DFT results

AlN (aluminum nitride) (+0.5% biaxial strain in the (10-10) plane) was studied in revPBE+D3(BJ), where its m_h* (harmonic average over directions) equals 0.679 m0, its E_strain equals 0.688 meV per atom and its mean biaxial stress (tension positive) equals 2.017 GPa.